DFT results

Q: What does DFT-r2SCAN give for a neutral Zr monovacancy (VZr) in Zr-Ir-In compound Zr2Ir3In2 (R-3m, #166) (supercell of 28 atoms)?
A: The electronic density of states near the Fermi level (within about 0.4 eV) is 0.404 states/eV per atom.

Task: estimate the LAK result for a neutral Sn interstitial (Sn_i) in B2Nb4PSn (P-6m2, #187) (supercell of 32 atoms).
Answer: electronic density of states near the Fermi level (within about 0.4 eV) 0.420 states/eV per atom

Q: What does DFT-HSE06 give for a neutral Co vacancy in Rh3Co (P63/mmc) (24-atom cell)?
A: The electronic density of states near the Fermi level (within about 0.4 eV) is 0.701 states/eV per atom, the degree of spin polarisation around E_F is -20.21 % and the largest local magnetic moment (spin contribution) is 2.483 μB.

Task: estimate the DFT-r2SCAN result for neutral Ti on the vanadium site (Ti_V) (next to 4 Ti and 4 V) in Ti-V-Ir compound TiV2Ir (F-43m, #216) (supercell of 32 atoms).
Answer: electronic density of states near the Fermi level (within about 0.4 eV) 0.842 states/eV per atom

Task: estimate the DFT (LDA) result for Pb on the Al site (PbAl) in CsCl-type AlPd (1 out of 16).
Answer: electronic density of states near the Fermi level (within about 0.4 eV) 0.343 states/eV per atom

Q: What does DFT-r2SCAN give for As substituting for Se in PdSe (P42/mmc) (2.78% As)?
A: The electronic density of states near the Fermi level (within about 0.4 eV) is 0.403 states/eV per atom.

Q: What does DFT-r2SCAN give for a neutral Ir monovacancy (VIr) (site 1 of 2) in Y-Ir-Pd compound Y5Ir4Pd (P4/mmm, #123) (supercell of 40 atoms)?
A: The electronic density of states near the Fermi level (within about 0.4 eV) is 0.502 states/eV per atom.

Q: What does vdW-DF3-opt2 give for lautite (AsCuS)?
A: The electronic density of states near the Fermi level (within about 0.4 eV) is 0.103 states/eV per atom.

Q: What does DFT-PBEsol give for the Hf-Co-Zn compound Hf3Co2Zn3 (P31m, #157)?
A: The electronic density of states near the Fermi level (within about 0.4 eV) is 0.671 states/eV per atom.

Task: estimate the DFT-HSE06 result for Hg substituting for Ga (next to 2 Al and 3 Ga) in LaGa6Al (P4/mmm) (1 in 24).
Answer: electronic density of states near the Fermi level (within about 0.4 eV) 0.295 states/eV per atom

Task: estimate the DFT-r2SCAN result for the Sr-Pd-Bi compound SrPd4Bi2 (I4/mcm, #140).
Answer: electronic density of states near the Fermi level (within about 0.4 eV) 0.495 states/eV per atom

Q: What does DFT-r2SCAN give for C substituting for N (site 2 of 2) in Hf5N4 (R-3m) (1 in 16)?
A: The electronic density of states near the Fermi level (within about 0.4 eV) is 0.394 states/eV per atom.

Task: estimate the DFT-PBEsol result for BBaIr2P (I4mm, #107).
Answer: electronic density of states near the Fermi level (within about 0.4 eV) 0.273 states/eV per atom

Task: estimate the SOGGA result for La substituting for Hf (12-fold site) in Hf5Te4 (I4/m) (1 in 15).
Answer: electronic density of states near the Fermi level (within about 0.4 eV) 0.567 states/eV per atom

Task: estimate the DFT-r2SCAN result for the Ni-Ag-In compound NiAgIn4 (P4/mmm, #123).
Answer: electronic density of states near the Fermi level (within about 0.4 eV) 0.390 states/eV per atom

Q: What does DFT-r2SCAN give for Ga substituting for Co in MnCoPtZn (F-43m) (1 in 8)?
A: The electronic density of states near the Fermi level (within about 0.4 eV) is 0.515 states/eV per atom, the degree of spin polarisation around E_F is -26.14 % and the largest local magnetic moment (spin contribution) is 3.705 μB.

Q: What does DFT-HSE06 give for Ga on the In site (GaIn) in Ag2InSSe2 (Cc, #9) (1 out of 6)?
A: The electronic density of states near the Fermi level (within about 0.4 eV) is 0.458 states/eV per atom.

Task: estimate the DFT-PBEsol result for a neutral Nb monovacancy (VNb) (site 2 of 4) in zirconium tantalum niobium nitride ZrTaNb4N6 (P3m1, #156) (supercell of 48 atoms).
Answer: electronic density of states near the Fermi level (within about 0.4 eV) 0.290 states/eV per atom

Q: What does r2SCAN+D3(BJ) give for As substituting for Se (site 4 of 5) in Mo3VS3Se5 (P3m1) (1 in 15)?
A: The electronic density of states near the Fermi level (within about 0.4 eV) is 0.284 states/eV per atom, the degree of spin polarisation around E_F is -9.64 %, the M_tot per cell is 2.991 μB and the largest local magnetic moment (spin contribution) is 1.032 μB.

Task: estimate the DFT-PBEsol result for the La-Rh-Ag-Sn compound La2Rh4AgSn3 (C222, #21).
Answer: electronic density of states near the Fermi level (within about 0.4 eV) 0.579 states/eV per atom

Task: estimate the DFT-r2SCAN result for Mn substituting for Ru (next to 4 Al, 6 Ru and 4 Ta) in TaRu5Al4 (P4/mmm) (1 in 20).
Answer: electronic density of states near the Fermi level (within about 0.4 eV) 0.554 states/eV per atom

Q: What does DFT-r2SCAN give for the iron aluminum germanide Fe3Al2Ge (P63/mmc, #194)?
A: The electronic density of states near the Fermi level (within about 0.4 eV) is 0.467 states/eV per atom, the degree of spin polarisation around E_F is -16.05 % and the largest local magnetic moment (spin contribution) is 2.094 μB.

Task: estimate the DFT-HSE06 result for a neutral Ni-on-In antisite in Y3NiIn3Si2 (P31m) (27-atom cell).
Answer: electronic density of states near the Fermi level (within about 0.4 eV) 0.354 states/eV per atom

Q: What does r2SCAN+D3(BJ)-ATM give for a neutral vanadium monovacancy (v_V) in V-Rh-Al compound V2Rh9Al (P4/mmm, #123) (supercell of 48 atoms)?
A: The electronic density of states near the Fermi level (within about 0.4 eV) is 0.840 states/eV per atom.

Q: What does DFT-r2SCAN give for a neutral C interstitial in ScZr4In5 (P4/mmm) (40-atom cell)?
A: The electronic density of states near the Fermi level (within about 0.4 eV) is 0.633 states/eV per atom.

Task: estimate the DFT-PBEsol result for a neutral Si monovacancy (VSi) (next to 2 Si) in yttrium silicide Y3Si4 (Cmcm, #63) (supercell of 28 atoms).
Answer: electronic density of states near the Fermi level (within about 0.4 eV) 0.451 states/eV per atom

Task: estimate the DFT (LDA) result for the Y-Al compound YAl (Pm-3m, #221).
Answer: electronic density of states near the Fermi level (within about 0.4 eV) 0.467 states/eV per atom

Task: estimate the DFT-PBEsol result for Pb on the Zr site (PbZr) (6-fold site) in AlC2Zr3 MAX phase (1 out of 18).
Answer: electronic density of states near the Fermi level (within about 0.4 eV) 0.351 states/eV per atom

Q: What does DFT-PBEsol give for C8Nb3Si5 (P3m1, #156)?
A: The electronic density of states near the Fermi level (within about 0.4 eV) is 0.353 states/eV per atom.

Q: What does DFT (LDA) give for neutral Al on the Ru site (AlRu) in Ru-Ni-Al compound RuNi2Al3 (P-3m1, #164) (supercell of 36 atoms)?
A: The electronic density of states near the Fermi level (within about 0.4 eV) is 0.464 states/eV per atom.

Q: What does DFT-PBEsol give for the titanium bismuth gallium nitride Ti7BiGa4N4 (Cm, #8) (short dopant–dopant distance)?
A: The electronic density of states near the Fermi level (within about 0.4 eV) is 0.462 states/eV per atom and the pair binding energy (negative = bound) is -2.439 eV.

Q: What does DFT-HSE06 give for Nb on the Ti site (NbTi) (6-fold site) in titanium palladium antimonide Ti5PdSb2 (C2/c, #15) (1 out of 20)?
A: The electronic density of states near the Fermi level (within about 0.4 eV) is 0.780 states/eV per atom.